DFT results

| compound | case | theory | theoretical thin-slab Eg including surface states prior to reaction [eV] | vacuum-aligned highest occupied eigenvalue of the initial slab [eV] | E_LUMO of the slab vs. vacuum (before the step) [eV] | theoretical thin-slab band gap including surface states at the transition state [eV] | theoretical HOMO–LUMO gap of the thin slab after reaction (including surface states, any gaseous by-product removed) [eV] | vacuum-referenced highest occupied level of the reacted slab once any volatile product has desorbed [eV] |
|---|---|---|---|---|---|---|---|---|
| low-cristobalite SiO2(101) carrying 4.9 single (Q³) SiOH groups per 100 Å² | reaction O-InMe2* + MeOH → O-InMe(OMe)* + CH4 (co-reactant's ligand exchange; following O-H* + InMe3 → O-InMe2* + CH4; the grafted In is bonded to one O and one OH of the surface), in-plane supercell area of 1.63 nm² | HSE06-D3(BJ)//r²SCAN+rVV10 | 5.89 | -7.14 | -1.25 | 6.13 | 6.00 | -7.33 |